Computed values

formula & system & functional & remark & result \\
\hline
bare TiN(100) & Mo(CO)6 adsorbed on a full inhibitor layer of iodoethane (bound by EtI → C2H5* + I*; 1.7 per nm²), 1.78 nm² cell & rev-vdW-DF2//r2SCAN+rVV10 & not checked against measurements; its electronic state is in doubt & adsorption energy for molecular (undissociated) adsorption, negative if favorable -1.05 eV \\
OH-terminated wurtzite ZnO(0001) with a bridging hydroxyl density of 5.6 nm⁻² & reaction [C4H9S]* + HfCl4 → Cl* + [C4H9S]HfCl3 at a full inhibitor layer of butanethiol (bound by BuSH + OH* → C4H9S* + H2O; 5.5 per nm²), less one molecule per cell,, lateral cell area 1.44 nm², under 10 Pa of gas & transition-state theory on ωB97M-V//r2SCAN+rVV10 & not checked against measurements; no saddle was found; other bonds change too; the adsorbed product is only the whole precursor, with a bridging ligand; the polar slab has an unscreened field; the products lie above the transition state; with estimated vibrations & log10 of the net turnover frequency in s⁻¹ at 150 °C, neglecting competing reactions -9.8; log10 of the net turnover frequency in s⁻¹ at 250 °C, neglecting competing reactions -6.7; log10 of the net turnover frequency in s⁻¹ at 350 °C, neglecting competing reactions -4.7 \\
bare copper(111) & reaction SiH3(NSi2H6) → SiH2(NSi2H6)* + H* at a full inhibitor layer of butanethiol (bound by BuSH → C4H9S* + ½ H2; 6.1 per nm²), less one molecule per cell,, lateral cell area 1.48 nm², under 10 Pa of gas & transition-state theory on r2SCAN+rVV10 & not checked against measurements; assumes that the H is carried off; from a constrained structure, not a true saddle; the top may be a constrained point on the way into the layer; with estimated vibrations & log10 of the net turnover frequency in s⁻¹ at 150 °C, neglecting competing reactions -0.6; log10 of the net turnover frequency in s⁻¹ at 250 °C, neglecting competing reactions -0.7; log10 of the net turnover frequency in s⁻¹ at 350 °C, neglecting competing reactions -0.9 \\
bare tungsten(110) & reaction [C6H6N]* + Ta(NMe2)5 → NMe2* + [C6H6N]Ta(NMe2)4* (Ta(NMe2)5 = pentakis(dimethylamido)tantalum) at a full inhibitor layer of aniline (bound by aniline → C6H6N* + ½ H2; 2.7 per nm²), less one molecule per cell,, lateral cell area 1.48 nm², under 10 Pa of gas & transition-state theory on r2SCAN+rVV10 & not checked against measurements; from a constrained structure, not a true saddle; with estimated vibrations & Arrhenius activation energy at 250 °C, relative to the adsorbed state 1.83 eV; log10 of the frequency factor for reaction of the adsorbed molecule in s⁻¹ at 250 °C 9.6; log10(k/s⁻¹) from the adsorbed state at 250 °C -8.0; lg(k_rev/s⁻¹), T = 250 °C -4.0; log10 γ (γ = reaction probability per collision) at 250 °C -17.8 \\
hexagonal La2O3(0001) surface with a hydroxyl density of 10.0 OH/nm² & Mo(CO)6 adsorbed, surface cell area 1.20 nm² & r2SCAN+rVV10 & a lower, reacted state exists; the slab has a lower form; the surface has many forms, and lower ones may exist & shortest adsorbate–surface O–H distance (O of the adsorbate, H of the surface) 2.27 angstrom; net molecular charge in the adsorbed state (Bader partitioning) -0.05 e \\
a-InGaZnO4 with a surface OH coverage of 6.9 per nm² & reaction O-H* + Hf(MeCp)2Me(OMe) → O-Hf(MeCp)2(OMe)* + CH4 (Hf(MeCp)2Me(OMe) = methoxo(methyl)bis(methylcyclopentadienyl)hafnium), surface cell area 1.16 nm² & ωB97M-V//r2SCAN+rVV10 & not checked against measurements; one patch of a glass that a learned potential made; the slab has a lower form & final-state energy with products adsorbed, relative to reactants at infinite separation -2.64 eV; ΔE_rxn (separated reactants → separated products) -2.51 eV; gaseous product desorption energy 0.13 eV \\
bare cubic TaN(100), distorted & tricarbonyl(1,3-cyclohexadiene)ruthenium adsorbed, surface cell area 1.54 nm² & transition-state theory on r2SCAN+rVV10 & not checked against measurements; a structure isn't fully relaxed; the ideal slab's distortion is peculiar to this cell & activation energy of non-dissociative desorption at 250 °C (Arrhenius) 3.28 eV; base-10 logarithm of the Arrhenius A factor for non-dissociative desorption in s⁻¹ at 250 °C 21.9; lg(k_des/s⁻¹), molecular desorption, T = 150 °C -17.1; lg(k_des/s⁻¹), molecular desorption, T = 250 °C -9.6; lg(k_des/s⁻¹), molecular desorption, T = 350 °C -4.6; lg(k_des/s⁻¹), molecular desorption, T = 450 °C -1.0 \\
bare cobalt(0001) & reaction [C4H9S]* + CoCp(CO)2 → [C4H9S]Co(C5H5)(CO)* + CO (CoCp(CO)2 = dicarbonyl(cyclopentadienyl)cobalt) at a full inhibitor layer of butanethiol (bound by BuSH → C4H9S* + ½ H2; 6.1 per nm²), lateral cell area 1.47 nm², under 10 Pa of gas & transition-state theory on r2SCAN+rVV10 & not checked against measurements; from a constrained structure, not a true saddle; with estimated vibrations & log10 of the frequency factor for reaction of the adsorbed molecule in s⁻¹ at 250 °C 11.6; log10(k/s⁻¹) from the adsorbed state at 250 °C -30.6 \\
Mo(110) + (2×1)-O(3-fold hollow) at θ = 1/2 & reaction MoO2Cl2 → MoO2Cl* + Cl*, lateral cell area 1.12 nm², under 10 Pa of gas & transition-state theory on optB88-vdW//r2SCAN+rVV10 & r2SCAN+rVV10 missed its lab check on sticking probabilities; a bond of the adsorbed molecule is much longer than in the gas; a lower path may exist; its electronic state is in doubt; other bonds change too; the path was followed in a higher electronic state; the product can fall back, so it assumes a further step that takes 1 s & log10 of the net turnover frequency in s⁻¹ at 150 °C, neglecting competing reactions 0.0; log10 of the net turnover frequency in s⁻¹ at 250 °C, neglecting competing reactions 0.0; log10 of the net turnover frequency in s⁻¹ at 350 °C, neglecting competing reactions 0.0; log10 of the net turnover frequency in s⁻¹ at 450 °C, neglecting competing reactions 0.0 \\
methylated a-SiO2 slab modeling SiOCH, bearing 2.8 Si-CH3 groups and 1.4 OH groups per nm² & reaction Si(NCO)4 → SiC4N4O4(CH3)* (in which the surface's Si-C bond parts, with what it took from the surface in brackets), surface cell area 1.45 nm² & r2SCAN+rVV10 & one patch of a glass that a learned potential made; the slab may have a lower form & Bader net atomic charge of the reacting Si at the saddle point 3.25 e; Bader net atomic charge of the reacting N at the saddle point -1.83 e \\
bare NiSi(010), in the setting Pnma, whose b is the shortest axis & bis(ethylcyclopentadienyl)ruthenium adsorbed on a full inhibitor layer of (dimethylamino)trimethylsilane (bound by SiMe3(NMe2) → SiC5H14N* + ½ H2; 0.9 per nm²), 1.13 nm² cell & optB88-vdW//r2SCAN+rVV10 & not checked against measurements; the slab has a lower form & adsorption energy for molecular (undissociated) adsorption, negative if favorable -1.43 eV \\
hydroxylated monoclinic ZrO2(-111), with 4.5 bridging OH per nm², carrying the product of O-H* + Ru(cymene)(chd) → O-Ru(cymene)(chd·H)* & reaction Ru(cymene)(chd·H)* + H2 → Ru(chd·H)(H2)* + cymene (with the co-reactant's H-H bond parted), lateral cell area 1.33 nm², under 10 Pa of gas & transition-state theory on optB88-vdW//r2SCAN+rVV10 & not checked against measurements; a higher saddle may lie on the way; a lower path may exist; the adsorbed product is no minimum; the saddle covers only part of the step & log10 of the net turnover frequency in s⁻¹ at 150 °C, neglecting competing reactions -14.3; log10 of the net turnover frequency in s⁻¹ at 250 °C, neglecting competing reactions -9.9; log10 of the net turnover frequency in s⁻¹ at 350 °C, neglecting competing reactions -6.9; log10 of the net turnover frequency in s⁻¹ at 450 °C, neglecting competing reactions -4.8 \\
amorphous WO3 with 4.1 OH per nm² (a model of tungsten's native oxide), carrying the product of O-H* + MoO2Br2 → O-MoO2Br* + HBr & reaction MoO2Br* + H2 → MoHO2* + HBr, 1.46 nm² cell & r2SCAN+rVV10 & one patch of a glass that a learned potential made & length of the Mo-H bond created by the reaction, measured in the product 1.71 angstrom \\
β-Si3N4(0001) with a mixed termination of Si-H at 6.0 nm⁻² and NH at 6.0 nm⁻² & reaction MoF6 → MoF5* + F* (opening one of the surface's Si-N bonds), lateral cell area 1.50 nm², under 10 Pa of gas & transition-state theory on r2SCAN+rVV10 & this method missed its lab check on sticking probabilities; includes a rearrangement of the surface; the adsorbed molecule has a nearly broken bond; the path was followed in a higher electronic state; the product can fall back, so it assumes a further step that takes 1 s; with estimated vibrations & log10 of the net turnover frequency in s⁻¹ at 150 °C, neglecting competing reactions -27.0; log10 of the net turnover frequency in s⁻¹ at 250 °C, neglecting competing reactions -20.4; log10 of the net turnover frequency in s⁻¹ at 350 °C, neglecting competing reactions -17.4; log10 of the net turnover frequency in s⁻¹ at 450 °C, neglecting competing reactions -15.3 \\
pristine Si–Co–Si trilayer-terminated CoSi2(111) & reaction aniline → C6H6N* + H* (by C-H scission), surface cell area 1.10 nm² & r2SCAN+rVV10 & not checked against measurements & energy change from isolated reactants to adsorbed products, surface annealed -0.99 eV \\
wurtzite CoO(0001) with 5.7 bridging OH per nm² (a model of cobalt's native oxide) & reaction O-H* + Ru(tmm)(CO)3 → O-Ru(CO)3(tmm·H)* (Ru(tmm)(CO)3 = tricarbonyl(trimethylenemethane)ruthenium) at a full inhibitor layer of butylphosphonic acid (bound by BuPO3H2 → PC4H10O3* + H*; 2.8 per nm²), 1.40 nm² cell & r2SCAN+rVV10 & not checked against measurements; a product has no bond to the surface, and might desorb; a surface atom is drawn up, over an unknown barrier; other bonds change too & final-state energy with products adsorbed, relative to reactants at infinite separation -0.25 eV \\
Cu2O(100) with 5.6 bridging OH per nm² (a model of copper's native oxide) & MoCl5 adsorbed on a full inhibitor layer of acetylacetone (enol) (bound by Hacac + OH* → C5H7O2* + H2O; 2.8 per nm²), 1.43 nm² cell & r2SCAN+rVV10 & the adsorbed precursor is ionized, so this holds only at about one per cell & shortest Cl–H distance between the molecule and an inhibitor (Cl in the molecule, H in the inhibitor) 2.56 angstrom; height of the precursor Mo atom above the topmost heavy atom of the undisturbed layer 2.4 angstrom; net molecular charge in the adsorbed state (Bader partitioning) -0.86 e \\
bare Ru(0001) & reaction [C2H4S2]H* + HfCl4 → [C2H4S2]HfCl3* + HCl at a full inhibitor layer of 1,2-ethanedithiol (bound by ethanedithiol → C2H5S2* + ½ H2; 3.2 per nm²), 1.57 nm² cell, gas at 10 Pa & transition-state theory on rev-vdW-DF2//r2SCAN+rVV10 & not checked against measurements; with estimated vibrations & log10 of the net turnover frequency in s⁻¹ at 250 °C, neglecting competing reactions 1.5 \\
Al2O3 (amorphous, 7.2 surface F per nm²) & reaction [C6H6N]H* + Hf(NMe2)4 → [C6H6N]Hf(NMe2)3* + HNMe2 (Hf(NMe2)4 = tetrakis(dimethylamido)hafnium) at a full inhibitor layer of aniline (bound by aniline → aniline*; 0.9 per nm²), surface cell area 1.11 nm² & HSE06-D3(BJ)//r2SCAN+rVV10 & not checked against measurements; an unconfirmed saddle; one patch of a glass that a learned potential made; the slab has a lower form & ETS relative to the separated reactants -1.00 eV; activation energy from the adsorbed state 0.50 eV \\
Si(100)-(2×1), with one H on each dimer atom & bis(cyclopentadienyl)nickel adsorbed, 1.18 nm² cell, gas at 10 Pa & transition-state theory on HSE06-D3(BJ)//r2SCAN+rVV10 & not checked against measurements & log10(θ) at adsorption-desorption equilibrium for the intact molecule, 250 °C, reactions ignored -7.1 \\
amorphous HfO2 with 6.7 OH per nm², carrying the product of Mo(cht)(CO)3 → Mo(cht)(CO)2* + CO & reaction Mo(cht)(CO)2* + H2 → Mo(cht)(CO)2(H2) (which leaves the surface), 1.19 nm² cell, gas at 10 Pa & transition-state theory on rev-vdW-DF2//r2SCAN+rVV10 & not checked against measurements; a higher saddle may lie on the way; one patch of a glass that a learned potential made; the precursor's own reaction is doubtful; the reference surface relaxed to a lower form; the surface rearranged as it relaxed & log10 of the net turnover frequency in s⁻¹ at 150 °C, neglecting competing reactions -5.2; log10 of the net turnover frequency in s⁻¹ at 250 °C, neglecting competing reactions -3.6; log10 of the net turnover frequency in s⁻¹ at 350 °C, neglecting competing reactions -2.5; log10 of the net turnover frequency in s⁻¹ at 450 °C, neglecting competing reactions -1.6 \\
a-Si2N2O with NH2, OH and NH surface densities of 1.7, 3.4 and 3.4 nm⁻² & reaction N-H* + Ru(PhEt)(Et-chd) → N-Ru(Et-chd)(PhEt·H)* (Ru(PhEt)(Et-chd) = (1-ethyl-1,4-cyclohexadiene)(ethylbenzene)ruthenium), lateral cell area 1.18 nm², under 10 Pa of gas & transition-state theory on r2SCAN+rVV10 & this method missed its lab check on sticking probabilities; a lower path may exist; crowded by its periodic images; its edge-sharing tetrahedra may be unusually reactive; one patch of a glass that a learned potential made; the slab has a lower form; with estimated vibrations & log10 of the frequency factor for reaction of the adsorbed molecule in s⁻¹ at 250 °C 12.1; log10(k/s⁻¹) from the adsorbed state at 250 °C -6.8 \\
bare Mo(110) versus α-cristobalite SiO2(101) with 4.9 Cl per nm² & initial uptake of bis(ethylbenzene)molybdenum with no inhibitor, precursor gas at 10 Pa & transition-state theory on r2SCAN+rVV10 (no better than guessing on published processes) & this method missed its lab check on sticking probabilities; first steps on ideal surfaces, not a film's selectivity; this approach missed its lab check on selectivity; uptake on Mo(110) may be too high; uptake on chlorinated cristobalite is rough & log10 of the uptake rate on Mo(110) over that on chlorinated cristobalite (150 °C) 28.7; log10 of the uptake rate on Mo(110) over that on chlorinated cristobalite (250 °C) 24.1; log10 of the uptake rate on Mo(110) over that on chlorinated cristobalite (350 °C) 21.0 \\
clean NiAl(110) surface & HfCl4 adsorbed on a full inhibitor layer of butanethiol (bound by BuSH → C4H9S* + ½ H2; 6.5 per nm²), lateral cell area 0.92 nm², under 10 Pa of gas & transition-state theory on optB88-vdW//r2SCAN+rVV10 & not checked against measurements; with estimated vibrations & log10(θ) at adsorption-desorption equilibrium for the intact molecule, 250 °C, reactions ignored -9.1 \\
OH/H-terminated Si0.5Ge0.5(100) (Si-OH and Ge-H on every dimer, alternating from side to side along the row) & reaction Ge-H* + MoOCl4 → Ge-Cl* + MoHOCl3, lateral cell area 1.22 nm², under 10 Pa of gas & transition-state theory on r2SCAN+rVV10 & this method missed its lab check on sticking probabilities; an electron probably moves on adsorption; one random arrangement of the alloy; with estimated vibrations & log10 of the net turnover frequency in s⁻¹ at 150 °C, neglecting competing reactions -0.9; log10 of the net turnover frequency in s⁻¹ at 250 °C, neglecting competing reactions 1.5; log10 of the net turnover frequency in s⁻¹ at 350 °C, neglecting competing reactions 3.1; log10 of the net turnover frequency in s⁻¹ at 450 °C, neglecting competing reactions 3.5 \\